First-principles data

Crystal; Symmetry; System; Functional; Remark; Result
monoclinic HfMoO5; Pm, #6; -; DFT-PBEsol; -; "lattice parameter along the a axis 3.912 Å; b 3.763 Å; unit cell dimension c 6.456 Å; volumetric mass density 6.263 g/cm³; mean nearest-neighbor separation 1.878 Å; conventional unit-cell parameter β 98.52 °"
monoclinic AlIn5P6; Cm, #8; uniaxial [001] strain of -1.5%; RPBE; -; electron band mass 0.09 m0
NbSn2S6; P-3m1; at 2 GPa; r2SCAN+rVV10; -; electronic density of states near the Fermi level (within about 0.2 eV) 0.254 states/eV per atom
hexagonal Mo2ReS8V; P-6m2, #187; biaxial ε∥ = +1%, (0001) plane; PBE+D3(BJ); -; net magnetic moment μ 0.1 μ_B/atom
monoclinic Mo2Si8TiZr; Pm, #6; -; PET-OMAD-S (machine-learned potential); without LO-TO splitting; maximum zone-center phonon frequency (no LO-TO splitting) 432 cm⁻¹
monoclinic CdMg3O4; Pm, #6; -; DFT-HSE06; -; calculated direct gap Eg,dir 3.280 eV
orthorhombic O6SnSr2Ti; Pmm2, #25; at p = 2.5 GPa; HSE06+D3(BJ)-ATM; -; calculated VBM–CBM gap 3.8 eV
rhombohedral LiAuF6 (lithium hexafluoroaurate); R-3, #148; under biaxial strain of +1.6% in the (0001) plane, other dimensions fixed; DFT (LDA); -; calculated VBM–CBM gap 2.1 eV
Ge11Si; P3m1; -; SevenNet-0 (machine-learned potential); -; "G_Hill 17.45 GPa; VRH Young's modulus 46.87 GPa; C11 70.22 GPa; C12 35.40 GPa; C13 37.44 GPa; C33 90.64 GPa"
cubic Cl6CsPtRb; F-43m, #216; at p = 8 GPa; DFT-PBE; -; electron band mass 0.51 m0
hexagonal AuGaHf; P-6m2, #187; -; PET-OMAD-S (machine-learned potential); -; volume per atom 18 Å^3/atom
TiSiC2; P63mc; -3% biaxial strain in the (0001) plane, other dimensions held; DFT-r2SCAN; -; electron band mass 0.34 m0
tetragonal CdMn5Se; P4/mmm, #123; biaxial ε∥ = -0.8%, (001) plane; PET-OMat-S (machine-learned potential); -; "strain-induced change in total energy 0.491 meV per atom; direction-averaged in-plane stress σip (positive for tension) -0.559 GPa"
rhombohedral As2CaHf; R-3m, #166; -; rev-vdW-DF2; -; lowest zone-center optical phonon frequency (negative if imaginary) 107.0 cm⁻¹
trigonal CdF6MgNi; P-31c, #163; -; PBE+U; -; formation energy -2.9 eV per atom
orthorhombic F6FeK2Ni; Pbam, #55; -; PBE+U; -; formation energy -2.7 eV per atom